First-principles data

W₂Ta₂GeSi₇ (space group Imm2) by AM05 => formation energy -0.47 eV/atom
HgPb₂Se₂Te (space group Immm) by GGA-PBE => formation energy -0.32 eV/atom